* low-cristobalite SiO2 (101) facet terminated by single silanols at 4.9/nm², V atom (in Cl2HOV; bonded to O and 2 Cl, and to O of the surface) of the adsorbed product of the step O-VCl3* + H2O → O-VCl2(OH)* + HCl (earlier: VCl4 binds at O-H and loses Cl as HCl), surface coverage 0.61 nm⁻²: r2SCAN on r2SCAN+rVV10 geometries (remark: the product may have lower forms; less sure, as electrons probably drifted into a level that the hole pulls down) final-state partial charge on V from Bader analysis, including the charge of the core hole 1.75 e, μ_spin(V) with the core hole 1.20 μ_B, screening electrons gained by the adsorbate with the core hole (Bader count, which overstates charge transfer) 0.42
* bare Mo(110), one impact of a neutral 25 eV Kr atom, incident along the normal, aimed at a point 0.1 Å from the highest Mo atom, on a line that passes 0.10 Å from Mo at the top and 1.47 Å from Mo 2.1 Å below the top, slab at 0 K, depths below the host's highest atom, negative above it: r2SCAN molecular dynamics (remark: one trajectory, not a mean) E_kin,proj(t = 79.9 fs) 1.12 eV, E_kin,proj(t = 119.8 fs) 1.39 eV, E_kin,proj(t = 155 fs) 1.43 eV, E_kin,proj(t = 191 fs) 1.42 eV